With r2SCAN, we obtain for Ag2BeGeS4 in I-4 a net magnetization of 0.00 μ_B/atom.
Calculations on CaMg$_2$H$_6$ in P4/mmm, #123 with r2SCAN+rVV10 yield a net magnetization of 0.00 μ_B/atom.
Calculations on PrAuIn in P-62m with r2SCAN (remark: 4f moments left out) yield a net magnetization of 0.00 μ_B/atom.
Calculations on perovskite dysprosium orthogallate with r2SCAN+rVV10 (remark: 4f moments left out) yield a net magnetization of 0.00 μ_B/atom.
Calculations on Mo$_2$RuB$_2$ in Pnnm, #58 with r2SCAN yield a net magnetization of 0.00 μ_B/atom.
Calculations on IrVO5 in C2/c with r2SCANh yield a net magnetization of 0.00 μ_B/atom.
Calculations on Nd5ZnSe4 in I4/m with r2SCAN+rVV10 (remark: 4f moments left out) yield a net magnetization of 0.00 μ_B/atom.
With r2SCAN, we obtain for Fe$_8$Ir in I4/mmm, #139 a net magnetization of 2.50 μ_B/atom.
Calculations on Sr3P2O2S6 in P-3 with HSE06 yield a net magnetization of 0.00 μ_B/atom.
Calculations on Ba$_4$Cu$_3$Mn$_2$O$_4$S$_4$ in Ibam, #72 with r2SCAN (remark: the magnetic order is undecided) yield a net magnetization of 0.00 μ_B/atom.
With r2SCAN+rVV10, we obtain for NaLi$_6$Cu$_6$ in Immm, #71 a net magnetization of 0.00 μ_B/atom.
Calculations on TiCo$_6$Ge$_6$ in P6/mmm, #191 with r2SCAN (remark: the magnetic order is undecided) yield a net magnetization of 0.00 μ_B/atom.